Computed values

| Formula | Symmetry | System | Method | Result |
|---|---|---|---|---|
| antifluorite potassium telluride | - | - | GGA-PBE | calculated minimum direct band gap 2.184 eV |
| InAlS3 | Cm | -1% uniaxial strain along [010] | revPBE+D3(BJ) | direction-averaged hole mass mh (harmonic mean) 0.686 m_e; E_strained − E_unstrained 0.691 meV/atom; axial stress under uniaxial loading (tensile positive) -1.124 GPa |